Simulation summary

An O atom (bonded to 1 In and 3 Zn; 3.76 Å from the defect) at interstitial H (charge +1; as a hydroxyl; nearest metals Zn at 2.4 Å, Zn at 2.4 Å, In at 2.7 Å, In at 2.8 Å and In at 2.8 Å) in amorphous mixed oxide of indium, gallium and zinc in the atomic proportions 2:1:3 was studied in HSE06 on r2SCAN geometries (remark: such values missed their lab check; a learned potential made the glass), where its quadrupole coupling C_Q of ¹⁷O equals -2.15 MHz.
An O atom (bonded to 1 Ga and 3 Zn at 1.91 to 2.19 Å) in amorphous InGaZnO4 of low density (5.53 g/cm³) (defect-free, quenched sample 5) was studied in LAK on r2SCAN geometries (remark: such values missed their lab check; a learned potential made the glass), where its quadrupole coupling C_Q of ¹⁷O equals 4.02 MHz.
Within r2SCAN with semicore states, an O atom (bonded to 3 In and 1 Zn at 1.92 to 2.25 Å) in amorphous mixed oxide of indium, gallium and zinc in the atomic proportions 3:1:2 (defect-free, quenched sample 6) (remark: such values missed their lab check; a learned potential made the glass) is found to have a quadrupole coupling C_Q of ¹⁷O of -1.96 MHz.
Within LAK on r2SCAN geometries, an O atom (bonded to 1 In, 1 Ga and 1 Zn; 3.14 Å from the defect) at interstitial H (charge -1; as a hydroxyl; nearest metals Zn at 2.3 Å, In at 2.5 Å, In at 2.8 Å, Zn at 2.8 Å and Ga at 3.1 Å) in amorphous mixed oxide of indium, gallium and zinc in the atomic proportions 1:1:2 (remark: such values missed their lab check; a learned potential made the glass; it may ionize in a larger cell; metals trap two of the electrons, and in HSE06 such forms are almost never as stable as charge +1; includes a lasting rearrangement of the glass) is found to have a quadrupole coupling C_Q of ¹⁷O of 4.70 MHz.
Within r2SCAN, an O atom (bonded to 2 In and 1 Ga; to 3 In and 1 Ga without the defect; 2.18 Å from the defect) at an O vacancy holding one H (charge +1; as H on metal; the missing O was bonded to 2 In, 1 Ga and 1 Zn; nearest metals In at 2.1 Å, Ga at 2.1 Å, In at 2.2 Å, Zn at 2.4 Å and Zn at 3.4 Å) in amorphous mixed oxide of indium, gallium and zinc in the atomic proportions 4:1:1 (remark: such values missed their lab check; a learned potential made the glass) is found to have a quadrupole coupling C_Q of ¹⁷O of 4.53 MHz and a field-gradient asymmetry η of 0.43.
Within LAK on r2SCAN geometries, an O atom (bonded to 2 In and 1 Ga at 1.84 to 2.14 Å) in amorphous mixed oxide of indium, gallium and zinc in the atomic proportions 5:1:3 (defect-free, quenched sample 4) (remark: such values missed their lab check; a learned potential made the glass) is found to have a quadrupole coupling C_Q of ¹⁷O of 5.23 MHz.
Within r2SCAN, an O atom (bonded to 1 In, 2 Ga and 1 Zn; 2.86 Å from the defect) at an O vacancy holding one H (charge +1; as H on metal; the missing O was bonded to 1 In and 2 Ga; nearest metals Ga at 1.9 Å, In at 2.0 Å, Ga at 2.9 Å, In at 3.1 Å and Zn at 3.3 Å) in amorphous mixed oxide of indium, gallium and zinc in the atomic proportions 1:2:1 (remark: such values missed their lab check; a learned potential made the glass; includes a lasting rearrangement of the glass) is found to have a quadrupole coupling C_Q of ¹⁷O of 2.40 MHz and a field-gradient asymmetry η of 0.09.
Within HSE06 on r2SCAN geometries, an O atom (bonded to 1 Ga and 2 Zn; 3.78 Å from the defect) at an O vacancy holding one H (charge +1; as H on metal; the missing O was bonded to 2 Ga and 1 Zn; nearest metals Ga at 2.0 Å, Ga at 2.0 Å, Zn at 2.9 Å, Ga at 3.2 Å and Ga at 3.3 Å) in amorphous In-Ga-Zn oxide (In:Ga:Zn = 1:3:2) (remark: such values missed their lab check; a learned potential made the glass) is found to have a quadrupole coupling C_Q of ¹⁷O of 5.35 MHz.